First-principles data

Q: What does RPBE give for the Cu-doped (11-23)[1-100] symmetric tilt grain boundary in hcp Ru (1.21 solute atoms per nm²) (remark: the same calculation in r2SCAN missed its lab check)?
A: The segregation energy at the most stable site, relative to the most stable site in bulk Ru (negative = bound) is -0.67 eV.